First-principles data

formula; symmetry; system; theory; remark; result; observed
TaRhGa; Pnma; -; DFT-HSE06; -; calculated E_gap 0.00 eV; -
VNi; Pm-3m; -; r2SCAN+rVV10; -; net spin moment 1.21 Bohr magnetons per atom; -
ZnTe; P6422; -; HLE17; -; electron effective mass m* 0.09 m_0; ZnTe (cubic (Td), F-43m): electron mass = 0.12 m_e (single crystal)
MnGeF6; P-1; -; DFT-HSE06; -; bulk modulus K 19 GPa; -
Sc4IrCoNi2; R-3m; -; MACE-MPA-0 (machine-learned potential); without LO-TO splitting; ω_max(Γ) 234 cm-1; -
TiVS2Se2; P-6m2; -; PBEsol+DMFT; -; "long-time d-shell moment in the paramagnet (maximum over sites) 0.642 μB; max. instantaneous d moment 1.858 μB; m*/m_band 1.606"; -
Sr4SO3; P-43m; -; DFT-PBEsol; -; bulk modulus K 55 GPa; -
NiAu4; I4/mmm; -; PBEsol+DMFT; -; "long-time d-shell moment in the paramagnet (maximum over sites) 0.363 μB; max. instantaneous d moment 1.007 μB; m*/m_band 1.861"; -
Zr3AlN; Cmcm; +3% [010] uniaxial strain; PET-OMAD-S (machine-learned potential); -; mean atomic volume 17.3 Å3/atom; -
AuHg5; P21/m; -; DFT-PBEsol; -; mean atomic volume 22.4 Å3/atom; -
Sc5AsSe4; Immm; -; DFT-HSE06; -; formation energy from the elements -1.74 eV per atom; -
Sc2AgGa2; P4/mbm; -; BEEF-vdW; -; formation energy from the elements -0.48 eV per atom; -
CdZn2BiSb; P-3m1; -1% biaxial strain in the (0001) plane; PET-OMAD-S (machine-learned potential); -; "strain-induced change in total energy 1.116 meV atom⁻¹; mean in-plane stress σ_∥ (positive = tensile) -0.715 GPa"; -
Fe4IrCoSi2; P-4m2; -; PET-OMat-S (machine-learned potential); -; "G_VRH 89.60 GPa; E_VRH 236.9 GPa; C11 359.7 GPa; C12 122.7 GPa; C13 182.6 GPa; C33 304.1 GPa"; -
W2Co; Cmcm; -; DFT-PBEsol; -; mean atomic volume 13.9 Å3/atom; -
Ca3Mn2N4; C2/m; no spin; SOGGA; doubtful: it includes the strain energy of another functional's geometry; total energy relative to the ferromagnetically initialized calculation 1.15 meV per Mn atom; -
α-PbO2-type MgH2; -; -; PBEsol+SOC; -; electron effective mass m* 0.52 m_0; -
YScCu2Te4; P2/m; -; DFT-PBEsol; -; "optical reflectance for 589 nm light 38.77 %; real refractive index (589 nm) 3.329; Im(ñ) at 589 nm 1.734; real refractive index (193 nm) 1.630; Im(ñ) at 193 nm 2.077"; -
RuO2; P42/mnm; -; DFT-PBEsol; -; "electronic DOS in a window of about ±0.2 eV centered on the Fermi energy 0.590 states/eV per atom; G_VRH 96.99 GPa; E_VRH 261.4 GPa; C11 314.4 GPa; C12 271.3 GPa; C13 217.2 GPa"; -
ordered LiIn0.5Al0.5S0.5Se1.5; P1; -; DFT-PBEsol; -; formation energy from the elements -0.99 eV per atom; -
NiCuGaAl; F-43m; -; RPA@r2SCAN; -; formation energy from the elements -0.32 eV per atom; -
Lu2CS; R-3m; -; LAK; doubtful: it includes the strain energy of another functional's geometry; formation energy from the elements -1.51 eV per atom; -
AgPO3; R-3; -; DFT (LDA); without LO-TO splitting; ω_max(Γ) 878 cm-1; -
Na3AlF6; I4/mmm; at 15 GPa; DFT-HSE06; -; volume strain ε_V -19.65 %; -